Task: estimate the PBE+D3(BJ) result for trigonal Al$_2$S$_2$Se in P-3m1, trigonal (remark: without LO-TO splitting).
Answer: highest zone-center phonon frequency 512 cm⁻¹

Task: estimate the PET-MAD-S 1.6 (machine-learned potential) result for tetragonal Li$_2$AgF$_3$ in I4/mmm, tetragonal.
Answer: lowest optical phonon at the zone centre (negative if imaginary) -199.8 cm⁻¹

Q: What does HSEsol give for orthorhombic ordered Ta$_{0.5}$Nb$_{0.5}$Sb in Imm2, orthorhombic?
A: The computed band gap is 0.00 eV.

Q: What does rVV10 give for WMo3Te8 in P-6m2 (+3% uniaxial strain along [1-100])?
A: The lattice constant a is 3.674 Å, the lattice constant c is 28.27 Å, the density is 7.639 g/cm³, the mean distance to the nearest neighbour is 2.767 Å, the shortest distance from Te to its first shell of neighbours is 2.766 Å and the longest distance from Te to its first shell of neighbours is 2.792 Å.